First-principles data

Task: estimate the HSE06+D3 result for an ultrathin sheet of tellurium disulfide (TeS2) [C2] (2 layers).
Answer: electron affinity (EA) 3.64 eV

Task: estimate the AM05 result for the (110) surface of Sr2OsH6 [Fm-3m] (8.0 Å film).
Answer: electron affinity (EA) 1.36 eV

Task: estimate the r2SCAN+D4 result for an ultrathin sheet of Bi3Sb3S2Te7 [P1] (1 layer) (remark: doubtful).
Answer: electron affinity (EA) 4.15 eV

Task: estimate the rev-vdW-DF2 result for an ultrathin sheet of ordered GeSe0.5Te0.5 [Pmc2_1] (1 layer).
Answer: electron affinity (EA) 3.66 eV

Q: What does LAK give for the point defect P_{S} (next to 1 Hf and 2 Sn) in a sheet of SnHfS4 (12.5% P) (remark: doubtful)?
A: The electron affinity (EA) is 5.70 eV.

Q: What does r2SCAN give for the (11-20) surface of Pb3Sn2Se4Te [R3m] (8.6 Å film)?
A: The electron affinity (EA) is 3.52 eV.

Q: What does LDA give for an ultrathin sheet of InYI6 [C2] (2 layers)?
A: The electron affinity (EA) is 5.01 eV.

Q: What does HISS+SOC give for a (11-20)-cut slab of InCdTlBr6 (about 10 Å thick, with I for the outermost Br)?
A: The electron affinity (EA) is 3.66 eV.

Q: What does PBEsol give for a (110) slab of zinc metatitanate (ZnTiO3) [Cmc2_1] (11.8 Å film)?
A: The electron affinity (EA) is 4.43 eV.

Q: What does vdW-DF3-opt2 give for an ultrathin sheet of TiZr2Se6 [P-31m] (1 layer)?
A: The electron affinity (EA) is 5.46 eV.

Q: What does HISS give for the (001) surface of IrPTe [P213] (9.0 Å film)?
A: The electron affinity (EA) is 4.47 eV.

Q: What does r2SCAN+rVV10 give for a (001) slab of germanium dioxide (GeO2) [C2/m] (10.5 Å film)?
A: The electron affinity (EA) is 5.36 eV.